DFT results

LAK on r²SCAN geometries run on amorphous In-Zn oxide (In:Zn = 1:2), O atom (bonded to 2 In and 1 Zn at 1.96 to 2.14 Å), defect-free, quenched sample 4 (remark: such values missed their lab check; a learned potential made the glass) finished: quadrupole coupling C_Q of ¹⁷O = 5.00 MHz
LAK on r²SCAN geometries run on amorphous Ga-Zn oxide (Ga:Zn = 2:1), O atom (bonded to 2 Ga and 1 Zn at 1.81 to 1.94 Å), defect-free, quenched sample 5 (remark: such values missed their lab check; a learned potential made the glass) finished: quadrupole coupling C_Q of ¹⁷O = 4.60 MHz